At the r²SCAN+rVV10 level, YHI (space group R-3m) shows a density of states at the Fermi level with spin-orbit coupling of 0.11 per eV per atom.

At the r²SCAN level, hexagonal GaAgLa (space group #187) shows a reflectivity at 450 nm of 50 %, a reflectivity at 550 nm of 56 %, a reflectivity at 633 nm of 58 % and a reflectivity at 650 nm of 59 %.

According to r²SCAN, trigonal Sn₆NiBa₂ (space group #164) has a density of states at the Fermi level with spin-orbit coupling of 0.37 per eV per atom.

At the r²SCAN level, Ba2Zn4Ga (space group P21/m) shows a CIELAB lightness L* of 78, a CIELAB a* of 2, a colour coordinate b* of 1 and a colour coordinate C* (CIELAB) of 2.